r2SCAN+rVV10 run on orthorhombic Pca2₁ HfO2, in-plane lattice fixed to the polar phase's (101) plane at -2% biaxial strain, most stable orientation of this phase (remark: not checked against measurements) finished: total energy difference with respect to the Pca2_1 ferroelectric film = 0.0 meV per formula unit